Computed values

formula	space group	case	method	remark	result
clean NiAl(110) surface	-	surface Al atom (bonded to 6 Ni and 4 Al, and to Cl of the adsorbate; 0.1 Å above the adsorbate-free surface's top heavy atom; one of 4 alike) beside intact adsorbed TaCl5, adsorbed at an areal density of 1.08/nm²	r2SCAN+rVV10	-	shortest Al–Ni bond length 2.49 angstrom; longest Al–Ni bond length 2.62 angstrom; shortest Al-Al bond distance 2.87 angstrom; longest Al–Al bond length 3.01 angstrom; surface–adsorbate Al–Cl bond length 2.42 angstrom
hexagonal Ti5Si3 (pentatitanium trisilicide)	No. 193	off-center O on the Si site	LAK + defect scattering theory	not checked against measurements; only the initial slope, as a whole at.% may add far less	Tr(Δρ_0)/(3c) (c → 0) 52.6 μΩ cm per at.%
bare Mo(110)	-	reaction MoO2Cl2 → MoO2Cl* + Cl* at a full inhibitor layer of butylphosphonic acid (bound by BuPO3H2 → PC4H10O3* + ½ H2; 5.9 per nm²), less one molecule per cell,, 1.54 nm² cell, gas at 10 Pa	transition-state theory on rev-vdW-DF2//r2SCAN+rVV10	not checked against measurements; from a constrained structure, not a true saddle; its electronic state is in doubt; other bonds change too; the reference layer relaxed to a lower form; the top may be a constrained point on the way into the layer; with estimated vibrations	common logarithm of the rate coefficient for the reverse process (per second) at 400 °C 0.7
Al* + RuCl2(CO)3* → AlCl* + RuCl(CO)3* on Al-terminated RuAl(100)	-	-	r2SCAN+rVV10//rev-vdW-DF2	the same calculation in rev-vdW-DF2 missed its lab check; a lower minimum lies just before the saddle; the top lies below the separated reactants or products	activation energy relative to the separately adsorbed reactants -0.05 eV
amorphous In-Ga-Zn oxide (In:Ga:Zn = 4:2:3)	-	In atom (bonded to 5 O at 2.04 to 2.20 Å), defect-free, quenched sample 3	LAK on r2SCAN geometries	such values missed their lab check, which had only other elements; a learned potential made the glass	¹¹⁵In quadrupolar coupling constant C_Q -198 MHz
the reaction Ir(C2H5)(CO)3* + H* → Ir(CO)3* + C2H6* on Ir(111)	-	-	r2SCAN+rVV10//rev-vdW-DF2	this method puts whole depositions too far uphill; a ligand is bound by another atom than usual	ΔE_r (each adsorbed species calculated separately) 0.39 eV
gaseous C2F5CH=CH2⁻	-	doublet, much stretched, anion of: 3,3,4,4,4-pentafluoro-1-butene	ωB97X-D3(BJ)	the ion is at best metastable	zero-point energy 1.782 eV
single Au atom on freestanding 1T-ZrS2 monolayer with two S vacancies at nearest sites on opposite faces	-	as adsorbed, periodic sheet model with 46 atoms	HSE06+rVV10 on r2SCAN+rVV10 geometries	-	HOMO energy relative to the vacuum level on the atom's side -5.19 eV; lowest unoccupied molecular orbital (LUMO) energy with respect to the vacuum on the atom's side of the sheet -4.89 eV
wurtzite GaN with In on 41.7% of the cation sites	-	stress-free, one quasi-random Ga28In20N48 cell	r2SCAN+rVV10	-	effective coordination number of gallium 4.0; mean bond length at Ga sites 1.965 angstrom; effective coordination number of indium 4.0; mean bond length at In sites 2.133 angstrom; effective coordination number of nitrogen 3.8; mean bond length at N sites 2.016 angstrom
gas-phase addition pathway from WOCl4 + HI to W(OH)Cl4I	-	-	ωB97X-D3(BJ)	-	distance in the product between the formerly bonded H and I atoms 2.87 angstrom; Mayer bond index for the cleaved H-I bond in the product 0.00; W-I distance in the product (new bond) 2.69 angstrom; Mayer bond order of the product's new tungsten–iodine bond 1.05; H-O distance in the product (new bond) 0.97 angstrom; Mayer bond order of the product's new hydrogen–oxygen bond 0.91
InGaZnO4 in a low-density amorphous state at 4.75 g/cm³	-	Zn atom (bonded to 4 O at 1.97 to 2.08 Å), sample 3, generated by quenching, no defect introduced	r2SCAN with semicore states	such values missed their lab check; a learned potential made the glass	zinc-67 quadrupolar coupling C_Q 12.1 MHz
H3PO4-facilitated water attack on cluster-modeled SiO2 (Si(OSiH3)2(OH)-OSiH3) with Si-O bond rupture in an aqueous medium	-	3 additional explicit water molecules, 1 M etchant, associative mechanism	LC-ωPBE-D3(BJ)/SMD//B3LYP-D4	this method missed its lab check	largest free energy barrier at 25 °C measured from the reactants or any preceding minimum 66.3 kJ mol⁻¹; log10(k_Eyring/s⁻¹) per bond at 25 °C with 1 mol/L etchant 1.2